Simulation summary

We ran GGA-PBEsol on ZrPtSi in Pnma ((001) biaxial strain, ε = +2.25%) and found that its longest Si bond length in the first coordination shell is 2.869 Å and its ε$_{⊥}$ (normal to the (001) plane) is -1.480 %. When ordered Hf$_{0.25}$Ti$_{0.75}$Si$_{2}$ in Amm2 ((100) biaxial strain, ε = -2%) is calculated with GGA-PBEsol, the longest Si bond length in the first coordination shell is 3.085 Å and the ε$_{⊥}$ (normal to the (100) plane) is 1.199 %. We ran GGA-PBE on IrPtGeSi in Pm ((001) biaxial strain, ε = +3%) and found that its longest Si bond length in the first coordination shell is 2.996 Å and its ε$_{⊥}$ (normal to the (001) plane) is -2.863 %. When TiVSi$_{4}$ in Amm2 ((010) biaxial strain, ε = -2.4%) is calculated with GGA-PBEsol, the longest Si bond length in the first coordination shell is 3.004 Å and the ε$_{⊥}$ (normal to the (010) plane) is 2.047 %. When ordered Zr$_{0.5}$Ti$_{0.5}$Si$_{2}$ in C2/m ((100) biaxial strain, ε = +0.8%) is calculated with GGA-PBEsol, the longest Si bond length in the first coordination shell is 2.876 Å and the ε$_{⊥}$ (normal to the (100) plane) is -0.595 %. When SiO2 in P1 (-2.4% biaxial strain in the (001) plane) is calculated with GGA-PBEsol, the longest Si bond length in the first coordination shell is 1.642 Å and the ε$_{⊥}$ (normal to the (001) plane) is 1.996 %. We ran GGA-PBEsol on Sn2Si3 in Imm2 (+1% biaxial strain in the (100) plane) and found that its longest Si bond length in the first coordination shell is 2.617 Å and its ε$_{⊥}$ (normal to the (100) plane) is -0.647 %. When RuCoNi$_{2}$Si$_{8}$ in P2/m ((001) biaxial strain, ε = -1.5%) is calculated with GGA-PBE, the longest Si bond length in the first coordination shell is 2.985 Å and the ε$_{⊥}$ (normal to the (001) plane) is 1.458 %. We ran GGA-PBE on C49-titanium disilicide and found that its longest Si bond length in the first coordination shell is 2.826 Å. When sodium metasilicate in Cmc2$_{1}$ ((010) biaxial strain, ε = +1.2%) is calculated with GGA-PBEsol, the longest Si bond length in the first coordination shell is 1.695 Å and the ε$_{⊥}$ (normal to the (010) plane) is -0.979 %. When ordered Hf$_{0.5}$Ti$_{0.5}$Si$_{2}$ in Amm2 (uniaxial [100] strain of -0.75%) is calculated with GGA-PBE, the longest Si bond length in the first coordination shell is 2.809 Å and the strain averaged over the two transverse directions is 0.219 %. We ran GGA-PBE on ε-FeSi-type nickel monosilicide ((001) biaxial strain, ε = +2%) (remark: doubtful) and found that its longest Si bond length in the first coordination shell is 2.498 Å.